Si, niobium interstitial defect, net spin 2 μB at charge +1 and 1 μB at charge 0
functional: hybrid DFT (HSE06)
remark: such values missed their lab check
emission width at 0 K (electron capture at charge +1): 0.10 eV

amorphous InGaZnO4, Ga atom (neighbours O at 1.81, 1.84 and 1.96 Å; nearest metal Ga at 2.98 Å; 1.98 Å from the defect) with the most spin in its sphere at an O vacancy (charge +1; the missing O was bonded to 1 In, 2 Ga and 1 Zn; nearest metals Ga at 2.0 Å, In at 2.4 Å, Ga at 2.5 Å, Ga at 2.8 Å and Zn at 2.9 Å)
functional: HSE06 on r2SCAN geometries
remark: not checked against measurements; a learned potential made the glass; it may ionize in a larger cell; this method's Ga and In couplings were 30 to 70% too small in two measured radicals; the isotropic part lacks core polarization; this form is never the stable one in HSE06
isotropic ⁶⁹Ga hyperfine coupling: 2379 MHz
principal ⁶⁹Ga hyperfine value (smallest in size): 2312 MHz
principal ⁶⁹Ga hyperfine value (middle in size): 2314 MHz
principal ⁶⁹Ga hyperfine value (largest in size): 2512 MHz

single W atom adsorbed on Ir(111), unreacted with the surface
functional: r2SCAN+rVV10
remark: this method missed its lab check
binding energy against the free atom (positive if bound): 6.66 eV

methyl-terminated amorphous SiO2 with residual OH (2.8 Si-CH3 and 1.4 OH per nm²), a model of SiOCH, reaction [CHO2]* + Ru(EtCp)2 → EtCp* + [CHO2]Ru(EtCp) (Ru(EtCp)2 = bis(ethylcyclopentadienyl)ruthenium) at a full inhibitor layer of HCOOH (bound by HCOOH + OH* → CHO2* + H2O; 1.4 per nm²), 1.45 nm² cell
functional: ωB97M-V//r2SCAN+rVV10
remark: not checked against measurements; one patch of a glass that a learned potential made; the slab may have a lower form
reaction energy (from the separated reactants to the adsorbed products): 1.91 eV
reaction energy (from the separated reactants to the separated products): 2.74 eV

am-Al2O3 with 7.2 F per nm² of surface, reaction Al(PMe3)* + 3 F* → Al vacancy + AlF3(PMe3)(g) at a top Al atom (originally bonded to 2 O and 2 F), 1.11 nm² cell
functional: rev-vdW-DF2//r2SCAN+rVV10
remark: not checked against measurements; one patch of a glass that a learned potential made; the surface is metastable, as it has a lower form
desorption energy of the etch product: 2.76 eV

reaction FeF2(CO)(g) → FeF(CO)(g) + F(g)
functional: PBE0-D3(BJ)//ωB97X-D3(BJ)
remark: not checked against measurements
bond dissociation energy at 0 K: 4.68 eV

amorphous HfO2 with 6.7 OH per nm², HfCl4 adsorbed on a full inhibitor layer of trimethoxy(phenyl)silane (bound by SiPh(OMe)3 + H* → SiC8H11O2* + CH4O; 2.5 per nm²), 1.19 nm² cell
functional: transition-state theory on optB88-vdW//r2SCAN+rVV10
remark: not checked against measurements; one patch of a glass that a learned potential made; with estimated vibrations
Arrhenius activation energy of molecular desorption (250 °C): 0.94 eV
log10 of the rate constant of molecular desorption in s⁻¹ (150 °C): 7.5
log10 of the rate constant of molecular desorption in s⁻¹ (250 °C): 9.7
log10 of the rate constant of molecular desorption in s⁻¹ (350 °C): 11.1

gas-phase EI fragmentation IF4 + e⁻ → [IF3]⁺ + F + 2e⁻
functional: CCSD(T)//ωB97X-D3(BJ)
remark: not checked against measurements
thermochemical threshold energy at 0 K: 12.93 eV

the reaction AlH(Me-amd)* → Al(Me-amd)* + H* on Al/Co-terminated CoAl(110), Me-amd: N,N'-dimethylacetamidinate
functional: harmonic transition-state theory on RPBE//rev-vdW-DF2
log10 of the backward rate constant in s⁻¹ (300 °C, per site at unit coverages): 12.2

Si3N4 (space group P6_3/m, No. 176), β-Si3N4-type structure, in uniaxial strain normal to (11-20), lateral lattice held
functional: DFT (r2SCAN)
remark: on a k-mesh that may miss the band edges
theoretical band gap (at 24% tensile strain): 1.46 eV

free-standing 2H-MoSe2 monolayer with an C interstitial inside the layer
functional: rev-vdW-DF2
most stable charge with Fermi level in mid gap: 0.00 e

Cu (space group Fm-3m, No. 225), Al-P pair (Al on Cu's site and P on Cu's site), 108-site supercell, 3.65 Å apart, on lattice sites 3.57 Å apart, sharing 4 host neighbours
functional: DFT (r2SCAN)
shortest P-Cu distance: 2.51 Å
displacement of P off the lattice site: 0.04 Å

an isolated pair of neutral C and As atoms, lowest electronic state found
functional: scalar-relativistic r2SCAN
highest occupied orbital energy (0.9 Å apart): -3.80 eV
highest occupied orbital energy (1 Å apart): -5.23 eV
highest occupied orbital energy (1.1 Å apart): -6.31 eV
highest occupied orbital energy (1.2 Å apart): -7.00 eV
highest occupied orbital energy (1.3 Å apart): -7.46 eV
highest occupied orbital energy (1.4 Å apart): -7.77 eV

elementary step CHCH2CHC* + * → CCH2CHC* + H* on Ru(0001)
functional: harmonic transition-state theory on RPBE//rev-vdW-DF2
log10 of the forward rate constant in s⁻¹ (200 °C): 11.5
log10 of the forward rate constant in s⁻¹ (300 °C): 11.8
log10 of the forward rate constant in s⁻¹ (400 °C): 12.1
log10 of the backward rate constant in s⁻¹ (300 °C, per site at unit coverages): 7.6

the gas-phase dissociative ionization e⁻ + MoCp(allyl)(CO)2 → Mo(allyl)(CO)2⁺ + Cp + 2 e⁻
functional: B2GP-PLYP-D3(BJ)//ωB97X-D3(BJ)
remark: not checked against measurements
thermochemical threshold energy at 0 K: 11.90 eV

the reaction CC(O)CCO* → 2 CCO* on Mo(321)
functional: rev-vdW-DF2
remark: not checked against measurements
reaction energy (each species adsorbed separately): -0.33 eV

aqueous [Ni(CH2N5)2(H2O)4], octahedral, triplet, ligand bound by 2 ring N; ligand, in any protonation state: 5-aminotetrazolate
functional: B3LYP-D4/C-PCM with 12 explicit outer waters
mean bond length from Ni to the ligand's ring N: 2.076 Å
mean bond length from Ni to water: 2.133 Å
number of hydrogen bonds donated to the outer waters: 8
number of hydrogen bonds accepted from the outer waters: 9

gas-phase EI fragmentation ReOCl2 + e⁻ → [ReOCl]⁺ + Cl + 2e⁻
functional: ωB97M-V//ωB97X-D3(BJ)
remark: not checked against measurements
thermochemical threshold energy at 0 K: 13.40 eV

Al3Pd2 (space group P-3m1, No. 164), stoichiometric crystal
functional: RPBE + transition-state theory with r2SCAN vibrations
remark: the same calculation in r2SCAN missed its lab check on diffusion in compounds; a lower path may exist
Arrhenius activation energy at 300 °C of the net-transport (not tracer) diffusivity of whole formula units (in the basal plane): 2.37 eV
log10 of the net-transport (not tracer) diffusivity of whole formula units in cm²/s at 100 °C (in the basal plane): -31.3
log10 of the net-transport (not tracer) diffusivity of whole formula units in cm²/s at 300 °C (in the basal plane): -20.2
log10 of the net-transport (not tracer) diffusivity of whole formula units in cm²/s at 400 °C (in the basal plane): -17.1

the gas-phase dissociation SnCl2(PMe3) → SnCl2 + PMe3
functional: PBE0-D3(BJ)//ωB97X-D3(BJ)
remark: not checked against measurements
bond dissociation energy at 0 K: 1.21 eV

rearranged form of bare β-Ga2O3(010), after replacing 5.1 O per nm² by 2 F each, reaction O(surface) + 2 HF(g) → 2 F(surface) + H2O(g), 1.37 nm² cell
functional: HSE06//r2SCAN+rVV10
remark: not checked against measurements; a rebuilt layer, which a real surface needn't reach
mean reaction energy (from zero up to this coverage): -1.92 eV
mean reaction energy (from 2.9 per nm² up to this coverage): -1.88 eV

reaction [Y(H2O)8]³⁺ + C3H2O4²⁻ ⇌ [Y(C3H2O4)(H2O)5]⁺ + 3 H2O in aqueous solution, ligand, in any protonation state: malonate
functional: PBE0-D3(BJ)/SMD//B3LYP-D4 with no outer waters
remark: the same calculation in ωB97M-V/SMD missed its lab check; the method's mean absolute error on like measurements is 8.8 log units
log10 of the binding constant at 25 °C: 16.0

oxygen vacancy with 2 incorporated hydrogen atoms near the interface of amorphous Al2O3 on amorphous InGaZn4O7, 0.2 Å into the amorphous InGaZn4O7 from interface 2
functional: DFT (r2SCAN)
remark: one site in one model; a lower structure may be missing; includes a wider rearrangement of the stack; not checked against measurements
binding energy (positive if bound) relative to 2 free H atoms (charge +2 before and after): 6.02 eV
binding energy (positive if bound) relative to 2 free H atoms (Fermi level at the CBM of amorphous InGaZn4O7): 6.02 eV

gas-phase dipolar dissociation e⁻ + W(CO)2(NH3) → W(CO)2⁻ + NH3⁺ + e⁻
functional: r2SCAN-D4//ωB97X-D3(BJ)
remark: not checked against measurements
thermochemical threshold energy at 0 K: 9.74 eV